Simulation summary

Formula & Case & Method & Remark & C_Q (e²qQ/h) of ⁶⁷Zn [MHz] & Electric field gradient asymmetry parameter \\
\hline
amorphous oxide with a metal composition of In:Ga:Zn = 3:2:1 & Zn atom (bonded to 5 O at 1.92 to 2.46 Å), defect-free quenched configuration #4 & DFT (r2SCAN) & such values missed their lab check; a learned potential made the glass & -27.3 & 0.78 \\